DFT results

At the HSE level, C on O's site with added F near the interface of amorphous Al2O3 on amorphous InGaZnO4 (6.3 Å into the amorphous InGaZnO4 from interface 2) (remark: one site in one model; shallow levels aren't counted; includes a wider rearrangement of the stack) shows a most stable defect charge state with the Fermi energy at the amorphous InGaZnO4 valence-band edge of 4 e and a thermodynamically stable charge state for EF at the a-InGaZnO4 CBM of 3 e.
At the TASK level, V_O + N near the interface of a-SiO2 on a-InGaZnO4 (model 2) (1.8 Å from interface 2 on the amorphous SiO2 side) (remark: one site in one model; shallow levels aren't counted) shows a most stable defect charge state with the Fermi energy at the amorphous InGaZnO4 valence-band edge of 2 e and a thermodynamically stable charge state for EF at the a-InGaZnO4 CBM of -1 e.